{"compound": "amorphous InGaZnO4 of low density (5.24 g/cm³)", "system": "O atom (neighbours Ga at 1.86 Å (which has 3 O), Zn at 1.87 Å (4 O), In at 2.06 Å (6 O); 2.84 Å from the defect) at an O vacancy (charge 0; the missing O was bonded to 1 In, 1 Ga and 1 Zn; nearest metals Ga at 1.4 Å, Zn at 1.8 Å, In at 2.2 Å, Zn at 3.0 Å and In at 3.5 Å)", "method": "LAK with a full core hole on r2SCAN geometries", "remark": "such values missed their lab check; a learned potential made the glass", "O K-edge absorption onset shift relative to the same atom without the defect [eV]": -0.40, "E_centroid(with defect) − E_centroid(without defect) for the same atom's O K-edge absorption [eV]": 0.00}